Relaxed structures from a DFT study of interstitial P in Zn4SeS3 (P-43m)

They can include metastable forms and reference structures, such as a clean host or a free molecule. Learned potentials proposed many of the starting structures, and made any amorphous part.

A periodic cell (PS18Se6Zn24, charge -3), relaxed in r2SCAN with forces of up to 0.14 eV/Å left:
49
Lattice="-5.4591 -5.4591 5.4591 -5.4591 5.4591 5.4591 -5.4591 0 -10.9182" pbc="T T T"
Zn -6.753 1.389 -6.872
S -8.437 -2.674 -6.145
S -8.178 2.663 -5.528
Se -5.52 -0.076 -5.364
Zn -9.231 -3.977 -4.244
Zn -9.473 1.348 -4.104
Zn -12.107 4.08 -3.928
Zn -6.57 -1.391 -3.562
S -10.864 -2.81 -2.871
S -8.172 0.069 -2.652
S -2.558 0.198 -2.715
S -10.933 2.517 -2.712
S -5.492 2.698 -2.715
S -4.876 -2.363 -2.205
Zn -9.511 -1.498 -1.508
Zn -12.449 1.258 -1.466
Zn -6.934 1.498 -1.296
Zn -3.616 -1.022 -1.07
Zn -9.681 3.691 -1.14
Se -10.977 -0.213 -0.137
S -8.244 -2.771 -0.027
Se -16.275 0.022 0.001
Se -5.456 0.132 0.095
S -8.299 2.544 0.273
Zn -7.045 -1.314 1.304
Zn -9.55 -4.065 1.395
Zn -4.064 1.572 1.389
Zn -6.949 4.055 1.405
Zn -12.438 -1.4 1.456
Zn -10.116 1.465 1.605
P -12.551 1.903 1.791
S -5.566 -2.63 2.504
S -2.639 0.17 2.573
S -8.331 0.039 2.715
S -5.521 2.757 2.765
S -13.921 -0.547 2.948
Zn -4.138 -1.21 3.648
Zn -12.495 1.255 3.934
Zn -9.57 -1.39 4.028
Zn -4.049 4.032 4.045
Zn -6.666 -3.934 4.058
Zn -6.968 1.405 4.055
Se -5.447 0.001 5.347
S -8.164 -2.692 5.376
Se -10.997 -0.025 5.429
S -8.012 2.772 5.655
Zn -6.788 -1.437 6.783
Zn -9.562 1.415 6.788
S -8.251 -0.131 8.034

A periodic cell (PS18Se6Zn24, charge -1), relaxed in r2SCAN with forces of up to 0.11 eV/Å left:
49
Lattice="-5.4591 -5.4591 5.4591 -5.4591 5.4591 5.4591 -5.4591 0 -10.9182" pbc="T T T"
S -8.106 -0.074 -8.191
Zn -9.441 -1.448 -6.859
Zn -6.775 1.109 -6.638
Se -10.793 5.305 -5.579
S -8.17 -2.79 -5.442
S -8.17 2.536 -5.327
Se -5.391 -0.27 -5.233
Zn -9.54 -4.165 -4.118
Zn -12.221 4.036 -4.098
Zn -4.004 1.302 -4.027
Zn -6.914 -1.562 -3.917
Zn -9.531 1.304 -3.938
S -5.445 2.643 -2.767
S -2.65 -0.086 -2.728
S -10.899 2.698 -2.693
S -12.177 -1.923 -2.571
S -8.192 -0.102 -2.629
P -10.57 -3.22 -2.325
Zn -14.632 -1.545 -1.555
Zn -4.04 -1.424 -1.428
Zn -12.338 1.346 -1.445
Zn -6.82 1.331 -1.393
Zn -9.471 4.002 -1.37
Zn -9.401 -1.577 -1.242
Se -10.908 -0.047 -0.011
Se -5.384 -0.021 0.009
S -8.138 2.652 0.013
S -8.031 -2.82 0.176
Zn -12.295 -1.482 1.373
Zn -9.56 1.368 1.379
Zn -3.92 1.38 1.385
Zn -6.793 4 1.379
Zn -6.817 -1.331 1.451
S -13.604 -0.112 2.728
S -8.185 0.034 2.726
S -5.341 2.708 2.663
S -5.484 -2.659 2.764
S -10.91 2.623 2.817
Zn -9.541 -1.438 3.949
Zn -6.759 -4.147 4.041
Zn -6.792 1.455 3.982
Zn -12.349 1.299 4.087
S -8.212 -2.787 5.271
Se -10.888 -0.058 5.424
Se -5.4 0.045 5.363
S -8.141 2.75 5.398
Zn -7.215 -1.032 6.42
Zn -9.681 1.607 6.714
S -8.41 0.326 8.06

A periodic cell (PS18Se6Zn24, charge +1), relaxed in r2SCAN with forces of up to 0.12 eV/Å left:
49
Lattice="-5.4591 -5.4591 5.4591 -5.4591 5.4591 5.4591 -5.4591 0 -10.9182" pbc="T T T"
Zn -6.868 1.358 -6.839
Se -5.427 0.034 -5.421
S -8.23 2.599 -5.409
S -8.318 -2.288 -5.213
Zn -12.206 -1.624 -4.152
Zn -9.405 -4.106 -4.147
Zn -9.576 1.325 -3.993
Zn -6.79 -1.199 -3.863
S -10.793 2.979 -2.817
S -10.879 -2.87 -2.749
S -5.46 -2.733 -2.72
S -2.736 -0.042 -2.711
S -5.463 2.656 -2.653
S -8.239 0.059 -2.588
Zn -9.453 -1.569 -1.475
Zn -6.788 -4.075 -1.354
Zn -4.063 -1.422 -1.374
Zn -9.415 4.201 -1.372
Zn -6.875 1.41 -1.287
Zn -12.308 2.393 -1.332
P -13.007 0.325 -0.928
S -8.16 -2.784 0.026
Se -10.916 -0.254 -0.022
Se -5.479 -0.05 0.018
S -8.238 2.749 0.018
Zn -1.429 -1.289 1.321
Zn -6.863 -1.431 1.417
Zn -9.577 1.418 1.368
Zn -4.101 1.38 1.381
Zn -6.885 4.033 1.425
Zn -9.495 -4.062 1.454
Zn -12.353 -1.563 1.489
S -13.541 0.029 2.718
S -8.284 -0.046 2.677
S -2.756 0.019 2.72
S -5.582 2.6 2.716
S -5.436 -2.729 2.772
Zn -6.872 -4.087 4.021
Zn -9.535 -1.433 4.076
Zn -4.169 -1.251 4.067
Zn -7.017 1.355 4.051
Zn -4.225 3.796 4.127
S -8.208 -2.801 5.424
Se -10.893 -0.045 5.517
Se -5.593 0.049 5.5
S -8.215 2.717 5.518
Zn -9.53 1.385 6.904
S -8.269 -0.403 8.099
Se -10.9 0.012 10.847

A periodic cell (PS18Se6Zn24, charge +1, atomic moments summing to 1.2 μB), relaxed in r2SCAN with forces of up to 0.14 eV/Å left:
49
Lattice="-5.4591 -5.4591 5.4591 -5.4591 5.4591 5.4591 -5.4591 0 -10.9182" pbc="T T T"
Zn -7.209 1.143 -6.627
S -8.062 -2.73 -5.533
Se -5.417 0.034 -5.512
Se -10.938 -0.034 -5.418
S -8.318 2.731 -5.384
Zn -9.178 -4.332 -4.313
Zn -6.774 -1.385 -4.078
Zn -9.579 1.378 -3.983
S -8.057 0.094 -2.764
S -11.905 -2.706 -2.705
P -9.946 -2.731 -2.74
S -2.723 -0.031 -2.739
S -10.92 2.758 -2.729
Zn -12.261 1.368 -1.484
Zn -4.05 -1.406 -1.404
Zn -6.777 1.475 -1.387
Zn -9.487 4.057 -1.429
Zn -9.126 -1.158 -1.158
Se -10.886 -0.019 -0.037
Se -5.46 -0.011 -0.014
Se -0.04 0.018 0.032
S -8.179 2.736 -0.015
S -8.048 -2.75 0.089
Zn -12.245 -1.501 1.331
Zn -9.465 -4.072 1.389
Zn -1.431 -1.402 1.427
Zn -9.517 1.422 1.386
Zn -4.106 1.388 1.397
Zn -6.848 4.054 1.388
Zn -6.809 -1.343 1.475
S -10.864 -2.746 2.673
S -13.506 -0.108 2.715
S -2.873 -0.109 2.735
S -8.186 0.043 2.726
S -10.906 2.729 2.724
S -5.471 2.72 2.728
S -5.519 -2.744 2.777
Zn -9.561 -1.352 3.976
Zn -6.912 -4.071 4.067
Zn -4.127 -1.503 4.112
Zn -12.265 1.384 4.053
Zn -6.85 1.409 4.076
Zn -4.137 4.064 4.062
S -8.325 -2.747 5.363
Se -10.904 -0.005 5.461
S -8.191 2.736 5.463
Zn -7.251 -1.162 6.619
Zn -9.594 1.485 6.843
S -8.327 0.099 8.213

A periodic cell (PS18Se6Zn24, charge +3), relaxed in r2SCAN with forces of up to 0.11 eV/Å left:
49
Lattice="-5.4591 -5.4591 5.4591 -5.4591 5.4591 5.4591 -5.4591 0 -10.9182" pbc="T T T"
Zn -6.753 1.372 -6.995
S -8.138 2.834 -5.655
S -8.186 -2.662 -5.457
Se -5.489 0.054 -5.441
Zn -9.438 -4.134 -4.142
Zn -12.186 -1.492 -4.078
Zn -6.855 -1.345 -4.04
Zn -9.613 1.322 -3.939
S -10.797 -2.796 -2.803
S -10.838 2.89 -2.822
S -5.508 -2.71 -2.717
S -8.181 0.041 -2.716
S -2.746 -0.012 -2.735
S -5.357 2.636 -2.6
S -13.532 -0.162 -2.544
Zn -9.423 -1.497 -1.487
Zn -4.083 -1.378 -1.42
Zn -6.831 -4.005 -1.304
Zn -6.87 1.378 -1.322
Zn -12.116 1.83 -1.348
Zn -9.517 4.143 -1.333
P -13.291 -0.529 -0.46
Se -10.947 -0.08 -0.08
S -8.188 -2.7 0.039
Se -5.47 -0.037 0.003
Se -0.065 0.013 -0.041
S -8.27 2.705 -0.021
Zn -4.061 1.359 1.349
Zn -9.482 -4.074 1.384
Zn -6.875 -1.36 1.424
Zn -1.488 -1.345 1.363
Zn -6.958 4.057 1.367
Zn -9.486 1.514 1.528
Zn -12.003 -1.231 1.923
S -5.641 2.571 2.591
S -8.281 -0.037 2.722
S -2.745 0.028 2.728
S -5.506 -2.666 2.804
S -13.617 0.05 2.813
Zn -4.531 3.929 3.901
Zn -6.938 -4.037 4.031
Zn -4.069 -1.333 4.065
Zn -6.974 1.335 4.061
Zn -9.468 -1.417 4.163
S -8.157 -2.731 5.525
Se -10.92 -0.032 5.512
Se -5.475 0.058 5.463
S -8.21 2.732 5.456
Zn -9.789 1.675 6.7

A periodic cell (PS18Se6Zn24, charge -2, atomic moments summing to 0.5 μB), relaxed in r2SCAN with forces of up to 0.20 eV/Å left:
49
Lattice="-5.4591 -5.4591 5.4591 -5.4591 5.4591 5.4591 -5.4591 0 -10.9182" pbc="T T T"
Zn -6.879 1.397 -6.768
S -8.558 -3.017 -6.319
Se -10.856 -0.028 -5.47
Se -10.872 -5.445 -5.386
Se -5.484 -0.007 -5.365
S -8.21 2.731 -5.432
P -7.625 -3.235 -4.258
Zn -9.481 1.393 -4.034
Zn -12.232 4.061 -3.98
Zn -9.537 -4.229 -3.671
Zn -6.772 -1.266 -3.739
S -2.618 0.087 -2.69
S -10.901 2.639 -2.701
S -11.005 -2.743 -2.646
S -8.195 0.143 -2.571
S -5.134 -2.567 -2.486
Zn -6.977 -3.958 -1.772
Zn -12.301 1.198 -1.583
Zn -14.969 -1.368 -1.373
Zn -9.518 -1.423 -1.397
Zn -6.814 1.499 -1.313
Zn -3.801 -1.288 -1.228
Zn -9.635 3.807 -1.141
S -8.189 -2.766 -0.065
Se -10.914 -0.058 0.019
Se -5.418 0.044 0.043
S -8.154 2.655 0.193
Zn -6.967 -1.376 1.307
Zn -9.462 -4.04 1.408
Zn -4.055 1.5 1.396
Zn -6.819 4.134 1.405
Zn -12.369 -1.389 1.464
Zn -9.617 1.413 1.517
S -5.551 -2.661 2.567
S -10.881 -2.723 2.737
S -2.673 0.127 2.655
S -8.185 0.004 2.755
S -5.466 2.76 2.766
S -13.768 -0.404 2.996
Zn -4.116 -1.238 3.791
Zn -6.708 -4.004 4.057
Zn -9.532 -1.358 4.079
Zn -6.847 1.394 4.09
S -8.175 -2.75 5.377
Se -10.975 0.065 5.377
S -8.081 2.706 5.59
Zn -6.81 -1.517 6.765
Zn -9.549 1.374 6.855
S -8.205 -0.189 8.02

A periodic cell (PS18Se6Zn24, atomic moments summing to 0.5 μB), relaxed in r2SCAN with forces of up to 0.13 eV/Å left:
49
Lattice="-5.4591 -5.4591 5.4591 -5.4591 5.4591 5.4591 -5.4591 0 -10.9182" pbc="T T T"
Zn -9.535 -1.538 -6.774
Zn -7.195 1.19 -6.69
S -8.064 -2.794 -5.499
Se -5.43 -0.001 -5.537
Se -10.93 -0.083 -5.401
S -8.362 2.666 -5.316
Zn -9.313 -4.303 -4.232
Zn -6.782 -1.421 -4.086
Zn -12.34 3.999 -4.035
Zn -9.598 1.319 -3.922
S -2.712 -0.072 -2.755
S -8.035 0.055 -2.748
S -10.942 2.715 -2.691
P -10.032 -2.909 -2.61
S -11.979 -2.409 -2.42
Zn -9.462 4.042 -1.457
Zn -4.048 -1.432 -1.414
Zn -12.279 1.299 -1.444
Zn -6.767 1.45 -1.407
Zn -9.124 -1.33 -1.247
Se -10.829 -0.076 -0.055
Se -5.439 -0.027 -0.009
S -8.167 2.706 -0.023
S -7.978 -2.793 0.146
Zn -12.225 -1.534 1.299
Zn -9.458 -4.112 1.359
Zn -4.05 1.345 1.407
Zn -9.515 1.373 1.361
Zn -6.832 4.005 1.384
Zn -6.779 -1.365 1.496
S -10.833 -2.775 2.666
S -13.477 -0.156 2.68
S -2.834 -0.152 2.74
S -8.166 0.024 2.734
S -10.891 2.692 2.715
S -5.438 2.677 2.727
S -5.486 -2.759 2.797
Zn -6.881 -4.123 4.044
Zn -9.526 -1.395 3.978
Zn -12.283 1.347 4.035
Zn -6.819 1.369 4.092
Zn -4.084 4.027 4.077
S -8.288 -2.803 5.353
Se -10.9 -0.049 5.441
S -8.194 2.695 5.45
Se -5.505 5.404 5.471
Zn -7.213 -1.264 6.649
Zn -9.616 1.458 6.827
S -8.356 0.1 8.186

A periodic cell (PS18Se6Zn24, charge +2, atomic moments summing to 0.6 μB), relaxed in r2SCAN with forces of up to 0.11 eV/Å left:
49
Lattice="-5.4591 -5.4591 5.4591 -5.4591 5.4591 5.4591 -5.4591 0 -10.9182" pbc="T T T"
Zn -6.881 1.344 -6.827
Se -5.438 0.001 -5.435
S -8.228 2.624 -5.408
S -8.353 -2.364 -5.222
Zn -12.19 -1.615 -4.163
Zn -9.494 -4.13 -4.065
Zn -9.55 1.298 -4.009
Zn -6.792 -1.231 -3.871
S -10.834 2.883 -2.79
S -10.905 -2.849 -2.719
S -5.47 -2.736 -2.709
S -2.737 -0.041 -2.719
S -5.445 2.671 -2.686
S -8.22 0.045 -2.607
Zn -9.437 -1.566 -1.482
Zn -4.067 -1.407 -1.382
Zn -9.427 4.165 -1.389
Zn -6.803 -4.078 -1.346
Zn -6.85 1.412 -1.314
Zn -12.25 2.427 -1.192
P -13.064 0.217 -0.859
Se -10.921 -0.156 -0.087
S -8.17 -2.773 0.022
Se -5.476 -0.044 0.01
S -8.217 2.748 0.002
Zn -1.435 -1.33 1.343
Zn -9.493 -4.08 1.43
Zn -6.867 -1.418 1.405
Zn -4.082 1.364 1.366
Zn -9.517 1.483 1.428
Zn -6.879 4.048 1.419
Zn -12.337 -1.547 1.492
S -13.556 0.02 2.712
S -8.277 -0.038 2.676
S -2.747 0.006 2.721
S -5.553 2.61 2.697
S -5.465 -2.729 2.769
Zn -6.891 -4.087 4.03
Zn -4.181 -1.26 4.026
Zn -6.986 1.351 4.038
Zn -9.531 -1.422 4.071
Zn -4.252 3.793 4.126
S -8.205 -2.781 5.434
Se -10.887 -0.039 5.514
Se -5.566 0.041 5.488
S -8.198 2.723 5.484
Zn -9.584 1.475 6.839
S -8.2 -0.304 8.127
Se -10.911 -0.002 10.865

A periodic cell (PS18Se6Zn24, charge +5), relaxed in r2SCAN with forces of up to 0.12 eV/Å left:
49
Lattice="-5.4591 -5.4591 5.4591 -5.4591 5.4591 5.4591 -5.4591 0 -10.9182" pbc="T T T"
Zn -6.994 -1.53 -9.335
S -8.179 0.049 -8.181
Zn -9.399 3.877 -6.883
Zn -6.905 1.246 -6.697
Se -10.925 0.068 -5.35
S -8.128 2.72 -5.419
Se -5.484 -0.043 -5.336
Se -10.822 -5.388 -5.236
S -8.382 -2.981 -5.072
Zn -9.423 1.409 -4.016
Zn -4.104 1.398 -3.93
P -9.533 -4.139 -3.841
Zn -6.713 -1.251 -3.715
S -10.789 -2.903 -2.692
S -10.864 2.758 -2.721
S -8.209 0.032 -2.615
S -2.723 0.006 -2.649
S -5.489 2.754 -2.65
Zn -11.902 1.068 -1.668
Zn -14.894 1.425 -1.424
Zn -6.808 -3.943 -1.277
Zn -4.07 -1.354 -1.338
Zn -6.853 1.445 -1.302
Zn -9.374 -1.38 -1.236
Zn -9.612 3.972 -1.199
S -8.205 -2.785 0.116
Se -10.869 -0.037 0.092
Se -5.461 0.014 0.06
S -8.173 2.756 0.073
Zn -7.033 -1.231 1.31
Zn -12.256 -1.458 1.41
Zn -4.126 1.447 1.431
Zn -9.471 1.447 1.466
Zn -6.882 4.078 1.482
S -5.414 -2.782 2.752
S -8.187 0.032 2.807
S -13.792 0.086 2.778
S -10.879 2.711 2.82
S -5.473 2.764 2.805
Zn -4.378 -1.022 3.816
Zn -7.056 -3.932 4.04
Zn -9.545 -1.351 4.064
Zn -6.866 1.427 4.096
S -8.247 -2.701 5.513
Se -10.996 -0.045 5.459
S -8.147 2.794 5.461
Zn -9.525 1.396 6.591
Zn -6.728 -1.56 6.708
S -8.18 -0.014 8.166

A periodic cell (PS18Se6Zn24, charge +4, atomic moments summing to 0.7 μB), relaxed in r2SCAN with forces of up to 0.16 eV/Å left:
49
Lattice="-5.4591 -5.4591 5.4591 -5.4591 5.4591 5.4591 -5.4591 0 -10.9182" pbc="T T T"
S -8.135 0.052 -8.189
Zn -9.495 3.876 -6.877
Zn -9.462 -4.037 -6.797
Zn -6.883 1.333 -6.716
Se -5.517 -0.052 -5.362
Se -10.914 0.055 -5.354
S -8.15 2.755 -5.412
S -8.389 -2.986 -5.018
Zn -12.177 -1.552 -4.148
Zn -9.429 1.423 -4.015
Zn -4.137 1.409 -3.983
Zn -12.404 3.966 -3.958
Zn -6.764 -1.306 -3.771
P -9.557 -4.16 -3.748
S -13.63 -0.006 -2.724
S -2.777 0.002 -2.72
S -10.862 2.782 -2.721
S -5.494 2.762 -2.662
S -10.792 -2.784 -2.584
S -8.196 0.04 -2.626
Zn -11.928 1.126 -1.626
Zn -4.067 -1.366 -1.367
Zn -6.843 1.442 -1.309
Zn -6.775 -3.95 -1.231
Zn -9.387 -1.336 -1.223
Zn -9.566 4.015 -1.227
Se -5.453 -0.003 0.041
S -8.196 -2.758 0.118
Se -10.886 -0.011 0.114
S -8.179 2.743 0.067
Zn -6.983 -1.26 1.348
Zn -4.079 1.412 1.394
Zn -12.305 -1.404 1.451
Zn -9.47 1.439 1.475
Zn -6.883 4.066 1.471
S -5.469 2.697 2.735
S -5.404 -2.769 2.757
S -8.183 0.017 2.808
S -10.89 2.707 2.816
S -13.691 0.095 2.883
Zn -4.343 -1.015 3.809
Zn -7.052 -4.027 4.043
Zn -9.534 -1.374 4.079
Zn -6.855 1.418 4.092
S -8.162 2.771 5.448
Se -5.537 5.376 5.373
S -8.203 -2.707 5.503
Se -10.949 -0.047 5.498
Zn -9.492 1.393 6.658

A periodic cell (PS18Se6Zn24, charge +2, atomic moments summing to 0.6 μB), relaxed in r2SCAN with forces of up to 0.11 eV/Å left:
49
Lattice="-5.4591 -5.4591 5.4591 -5.4591 5.4591 5.4591 -5.4591 0 -10.9182" pbc="T T T"
Zn -6.732 1.408 -6.916
S -8.2 -2.71 -5.515
Se -5.423 -0.005 -5.497
S -8.052 2.745 -5.515
Se -10.922 0.03 -5.441
Se -10.867 5.449 -5.347
P -11.045 3.186 -4.59
Zn -9.213 1.216 -4.174
Zn -12.298 -1.401 -4.075
Zn -6.814 -1.43 -4.133
Zn -9.401 -3.983 -3.972
S -10.87 -2.69 -2.762
S -8.056 -0.059 -2.716
S -2.775 0.013 -2.747
S -10.626 2.701 -2.616
Zn -4.253 -1.319 -1.556
Zn -14.852 -1.393 -1.477
Zn -6.807 -4.031 -1.388
Zn -9.465 -1.394 -1.41
Zn -12.354 1.376 -1.376
Zn -6.807 1.439 -1.399
Zn -9.281 4.212 -1.297
Se -10.862 0.038 -0.068
S -8.165 -2.728 -0.018
Se -5.473 0.017 0.034
S -8.135 2.725 0.024
Zn -2.226 -1.119 1.087
Zn -9.523 -4.021 1.359
Zn -12.209 -1.366 1.366
Zn -6.876 -1.414 1.405
Zn -9.477 1.387 1.382
Zn -4.167 1.507 1.418
Zn -6.875 4.09 1.42
S -10.943 2.691 2.637
S -10.887 -2.717 2.713
S -13.54 0.029 2.691
S -8.172 -0.003 2.727
S -5.497 -2.772 2.772
S -2.851 0.109 2.8
S -5.488 2.814 2.79
Zn -7.008 -4.015 4.014
Zn -9.505 -1.388 4.042
Zn -6.881 1.413 4.042
Zn -4.138 -1.413 4.068
S -8.495 2.671 5.278
Se -10.938 -0.04 5.445
S -8.206 -2.721 5.491
Zn -9.627 1.351 6.872
S -8.156 0.049 8.137

A periodic cell (PS18Se6Zn24, charge +2, atomic moments summing to 0.6 μB), relaxed in r2SCAN with forces of up to 0.12 eV/Å left:
49
Lattice="-5.4591 -5.4591 5.4591 -5.4591 5.4591 5.4591 -5.4591 0 -10.9182" pbc="T T T"
S -8.172 -0.042 -8.195
Zn -6.831 1.364 -6.891
S -8.197 -2.711 -5.483
Se -5.494 -0.015 -5.455
S -8.087 2.686 -5.4
Zn -9.474 -4.003 -4.071
Zn -12.25 -1.398 -4.06
Zn -9.532 1.395 -4.056
Zn -6.904 -1.383 -4.044
S -10.92 -2.763 -2.757
S -13.47 0.155 -2.781
S -10.89 2.772 -2.78
S -5.517 -2.721 -2.723
S -8.228 0.004 -2.722
S -2.968 0.128 -2.682
S -5.545 2.745 -2.664
Zn -6.934 -4.003 -1.417
Zn -9.546 -1.398 -1.406
Zn -4.201 -1.388 -1.366
Zn -6.924 1.395 -1.375
Zn -12.199 1.523 -1.359
Zn -9.567 4.099 -1.437
Zn -14.37 -1.093 -1.127
S -8.245 -2.719 0.012
Se -10.939 -0.006 0
S -8.304 2.72 -0.013
Se -5.539 0.027 0.059
Zn -7.374 4.423 1.107
Zn -3.946 1.29 1.321
Zn -9.686 -3.947 1.365
Zn -6.931 -1.404 1.42
Zn -9.598 1.394 1.437
Zn -12.297 -1.355 1.467
S -5.515 -2.727 2.746
S -13.688 0.026 2.715
S -8.295 -0.042 2.748
S -5.477 2.417 2.869
P -5.537 4.421 2.966
Zn -6.978 -3.958 4.048
Zn -4.083 -1.409 4.047
Zn -9.598 -1.429 4.086
Zn -7.089 1.241 4.207
Se -5.451 0 5.449
Se -5.525 5.39 5.38
S -8.22 -2.674 5.511
Se -10.976 0.027 5.456
S -8.281 2.75 5.454
Zn -9.574 1.438 6.886
Zn -6.914 3.982 6.864

A periodic cell (PS18Se6Zn24, charge +1), relaxed in r2SCAN with forces of up to 0.17 eV/Å left:
49
Lattice="-5.4591 -5.4591 5.4591 -5.4591 5.4591 5.4591 -5.4591 0 -10.9182" pbc="T T T"
Se -5.502 0.012 -10.844
Zn -7.27 1.079 -6.818
Se -5.397 0.019 -5.546
S -8.183 2.72 -5.506
S -8.185 -2.729 -5.411
Zn -9.116 -4.35 -4.096
Zn -6.81 -1.373 -4.087
Zn -9.534 1.446 -4.069
S -5.436 -2.685 -2.755
S -8.021 0.166 -2.821
P -10.93 -3.821 -2.735
S -2.723 -0.012 -2.739
S -10.917 2.747 -2.732
S -10.983 -1.846 -2.623
Zn -4.061 -1.37 -1.398
Zn -12.297 1.444 -1.386
Zn -6.74 1.493 -1.409
Zn -9.442 4.012 -1.432
Zn -9.178 -1.085 -1.311
S -8.131 -2.724 -0.088
Se -5.472 0.007 -0.009
Se -10.847 0.077 0.014
S -8.135 2.731 0.001
Zn -9.425 -4.069 1.336
Zn -12.114 -1.543 1.29
Zn -6.884 -1.37 1.385
Zn -1.471 -1.439 1.428
Zn -4.129 1.377 1.446
Zn -9.467 1.454 1.432
Zn -6.837 4.08 1.392
S -10.757 -2.76 2.695
S -5.614 -2.756 2.749
S -13.381 -0.234 2.726
S -3.009 -0.247 2.727
S -8.177 0.02 2.734
S -5.465 2.764 2.753
Zn -12.241 1.383 4.004
Zn -6.878 1.441 4.043
Zn -6.932 -4.075 4.105
Zn -9.484 -1.379 4.063
Zn -4.264 -1.556 4.167
S -8.223 2.732 5.448
S -8.231 -2.733 5.536
Se -10.895 0.005 5.455
Se -5.515 0.049 5.473
Zn -7.196 -1.096 6.764
Zn -9.63 1.504 6.849
S -8.35 0.18 8.265
Zn -9.545 -1.374 9.535

A periodic cell (PS18Se6Zn24, charge +1), relaxed in r2SCAN with forces of up to 0.13 eV/Å left:
49
Lattice="-5.4591 -5.4591 5.4591 -5.4591 5.4591 5.4591 -5.4591 0 -10.9182" pbc="T T T"
Zn -6.934 1.28 -6.738
S -7.983 -2.503 -5.953
Se -10.861 -0.048 -5.483
S -8.201 2.757 -5.467
Se -5.566 -0.063 -5.32
Zn -9.442 -4.027 -5.192
Zn -9.471 1.372 -4.098
Zn -12.294 4.064 -4.071
Zn -7.006 -1.546 -3.951
Zn -4.168 1.415 -4.019
P -8.968 -3.585 -3.063
S -13.547 -0.101 -2.8
S -2.811 -0.027 -2.781
S -10.83 2.752 -2.831
S -8.263 -0.019 -2.68
S -5.549 2.767 -2.689
S -5.488 -2.773 -2.646
S -10.907 -2.765 -2.468
Zn -12.183 1.352 -1.601
Zn -4.068 -1.414 -1.387
Zn -6.909 1.383 -1.382
Zn -6.793 -3.998 -1.155
Zn -9.535 -1.288 -1.178
Zn -9.68 3.941 -1.207
Se -5.483 -0.014 -0.028
S -8.239 -2.705 0.144
Se -11.029 0.089 0.106
S -8.222 2.677 0.06
Zn -4.074 1.427 1.274
Zn -12.402 -1.376 1.441
Zn -6.864 -1.355 1.431
Zn -6.886 4.033 1.421
Zn -9.53 1.396 1.501
S -2.681 0.11 2.588
S -5.44 -2.736 2.657
S -5.475 2.644 2.671
S -8.194 -0.005 2.777
S -13.694 -0.054 3.085
Zn -4.087 -1.253 3.807
Zn -6.922 -4.056 3.89
Zn -4.026 3.949 3.903
Zn -9.541 -1.396 4.063
Zn -6.849 1.379 4.089
Se -5.557 5.327 5.18
S -8.152 -2.754 5.376
Se -10.877 -0.048 5.548
S -8.168 2.726 5.463
Zn -6.792 -1.497 6.765
Zn -9.45 1.369 6.857

A periodic cell (PS18Se6Zn24, atomic moments summing to 0.5 μB), relaxed in r2SCAN with forces of up to 0.16 eV/Å left:
49
Lattice="-5.4591 -5.4591 5.4591 -5.4591 5.4591 5.4591 -5.4591 0 -10.9182" pbc="T T T"
Zn -9.489 -1.477 -6.874
Zn -6.927 1.301 -6.917
S -8.151 -2.897 -5.584
S -8.139 2.799 -5.605
Se -10.863 -0.046 -5.461
Se -5.474 -0.025 -5.484
Zn -6.672 -1.687 -4.272
Zn -9.691 1.721 -4.333
Zn -9.482 -4.146 -4.11
Zn -12.271 -1.466 -4.07
Zn -4.072 1.243 -3.953
S -10.961 -2.904 -2.782
S -11.043 2.874 -2.796
P -7.996 -0.921 -2.607
S -2.723 -0.054 -2.622
S -8.549 1.019 -2.488
Zn -12.218 1.307 -1.523
Zn -4.098 -1.507 -1.441
Zn -9.519 4.048 -1.418
Zn -6.711 1.708 -1.267
Zn -9.583 -1.827 -1.245
Se -10.835 -0.097 -0.086
Se -5.515 -0.047 -0.085
S -8.137 -2.997 0.147
S -8.176 2.855 0.126
Zn -12.267 -1.408 1.343
Zn -1.495 -1.335 1.303
Zn -9.406 1.269 1.326
Zn -4.109 1.356 1.327
Zn -6.842 -1.49 1.368
Zn -6.828 4.112 1.492
S -5.423 -2.782 2.702
S -10.815 -2.677 2.696
S -13.618 -0.069 2.695
S -8.098 -0.063 2.705
S -2.817 -0.034 2.678
S -10.812 2.511 2.686
S -5.439 2.692 2.707
Zn -12.276 1.288 4.049
Zn -6.817 1.352 4.041
Zn -6.832 -4.059 4.058
Zn -9.429 -1.398 4.057
S -8.185 2.681 5.411
Se -5.44 5.418 5.392
S -8.167 -2.77 5.453
Se -10.868 -0.066 5.466
Zn -9.484 1.37 6.823
S -8.139 -0.037 8.098
Zn -9.496 -1.379 9.404

A periodic cell (PS18Se6Zn24, atomic moments summing to 0.5 μB), relaxed in r2SCAN with forces of up to 0.10 eV/Å left:
49
Lattice="-5.4591 -5.4591 5.4591 -5.4591 5.4591 5.4591 -5.4591 0 -10.9182" pbc="T T T"
Se -5.46 0.011 -10.876
Zn -6.684 -1.203 -9.239
S -8.184 0.118 -8.024
Zn -6.82 1.504 -6.765
Zn -9.518 3.969 -6.72
S -8.247 -2.714 -5.488
Se -10.975 0.083 -5.396
Se -5.425 0.056 -5.434
S -8.17 2.729 -5.326
Zn -6.956 -1.324 -4.169
Zn -9.506 -4.045 -4.033
Zn -12.343 -1.382 -4.018
Zn -9.542 1.443 -3.968
S -5.585 -2.706 -2.94
S -2.673 0.122 -2.832
S -10.906 -2.702 -2.725
S -8.177 0.033 -2.714
S -10.828 2.762 -2.553
S -13.626 -0.128 -2.536
Zn -4.217 -1.201 -1.794
Zn -9.505 -1.369 -1.42
Zn -6.807 1.4 -1.375
Zn -12.308 1.406 -1.34
Zn -9.424 4.098 -1.291
S -8.158 -2.734 -0.104
Se -10.905 -0.023 0.016
Se -5.371 -0.042 -0.028
S -8.112 2.724 0.054
Zn -6.789 -1.52 1.291
Zn -9.492 -3.943 1.36
Zn -9.497 1.381 1.379
Zn -3.977 1.379 1.39
Zn -6.785 4.093 1.393
Zn -12.29 -1.371 1.466
S -8.137 -0.145 2.552
S -5.342 2.753 2.672
S -10.879 -2.699 2.769
S -13.626 0.021 2.762
S -5.562 -2.709 2.871
Zn -6.659 1.223 3.733
Zn -12.235 1.421 4.02
Zn -6.921 -4.055 4.149
Zn -9.458 -1.343 4.06
Zn -4.121 -1.338 4.116
S -8.493 2.432 4.392
S -8.192 -2.693 5.493
Se -10.85 0.052 5.483
P -8.181 2.75 6.36
Zn -9.637 1.241 7.23
